{"formula": "(113) PdLi2Si surface", "sg": "P42/mmc", "xc": "DFT-r2SCAN", "vacuum work function [eV]": 3.20}
{"formula": "(0001) CuNiSi surface", "sg": "P63/mmc", "case": "spin-unpolarized", "xc": "DFT-r2SCAN", "vacuum work function [eV]": 4.62}
{"formula": "ScSnTe", "sg": "P4/nmm", "case": "(110) surface", "xc": "DFT-r2SCAN", "vacuum work function [eV]": 4.30}
{"formula": "(11-21) WSc2B6 surface", "sg": "P6/mmm", "xc": "DFT-r2SCAN", "vacuum work function [eV]": 4.22}
{"formula": "(121) Cu4Ge surface", "sg": "I4/m", "xc": "DFT-r2SCAN", "vacuum work function [eV]": 4.85}
{"formula": "Pt6Si5", "sg": "P21/m", "case": "(100) surface", "xc": "DFT-r2SCAN", "vacuum work function [eV]": 4.60}
{"formula": "(01-12) Sn5As2Te2 surface", "sg": "P-3m1", "xc": "r2SCAN+rVV10", "vacuum work function [eV]": 3.98}
{"formula": "(100) SnPtLu surface", "sg": "F-43m", "xc": "DFT (LDA)", "vacuum work function [eV]": 4.49}
{"formula": "(013) PdScHo surface", "sg": "Pnma", "xc": "DFT-r2SCAN", "vacuum work function [eV]": 3.44}
{"formula": "(001) VTiC2 surface", "sg": "I41/amd", "xc": "DFT-PBEsol", "vacuum work function [eV]": 4.17}
{"formula": "(0001) AlGa2Ni2 surface", "sg": "P-3m1", "case": "spin-unpolarized", "xc": "DFT-r2SCAN", "vacuum work function [eV]": 4.63}
{"formula": "(210) L21 MnCo2Ge surface", "xc": "DFT-r2SCAN", "vacuum work function [eV]": 4.15}
{"formula": "(102) ZnPd3 surface", "sg": "P4/mmm", "xc": "DFT (LDA)", "vacuum work function [eV]": 5.36}
{"formula": "Sc3Se2S2", "sg": "C2/m", "case": "(201) surface", "xc": "DFT-r2SCAN", "vacuum work function [eV]": 4.06}
{"formula": "(110) SnGeSbP surface", "sg": "P4mm", "xc": "r2SCAN+rVV10", "vacuum work function [eV]": 4.38}
{"formula": "(0001) Sc7LiB8O4 surface", "sg": "P-3m1", "xc": "DFT-r2SCAN", "vacuum work function [eV]": 1.14}
{"formula": "(0001) Zr3B3N surface", "sg": "R-3m", "xc": "DFT-r2SCAN", "vacuum work function [eV]": 4.58}
{"formula": "Y2ScAlN", "sg": "P4/mmm", "case": "(110) surface", "xc": "DFT-r2SCAN", "vacuum work function [eV]": 2.63}
{"formula": "WMo3N6", "sg": "P63/mcm", "case": "(11-22) surface", "xc": "DFT-r2SCAN", "vacuum work function [eV]": 4.75}
{"formula": "(10-12) Au2Ba surface", "sg": "P6/mmm", "xc": "DFT-r2SCAN", "vacuum work function [eV]": 2.94}
{"formula": "(301) WTa2B2 surface", "sg": "P4/mbm", "xc": "DFT-r2SCAN", "vacuum work function [eV]": 4.33}
{"formula": "(011) iron diantimonide surface", "sg": "Pnnm", "case": "spin-unpolarized", "xc": "DFT-PBEsol", "vacuum work function [eV]": 4.44}
{"formula": "(10-3) Ni3Fe3B2 surface", "sg": "P21", "xc": "DFT-r2SCAN", "vacuum work function [eV]": 4.86}
{"formula": "(10-10) TcMo2 surface", "sg": "P-3m1", "xc": "r2SCAN+rVV10", "vacuum work function [eV]": 4.34}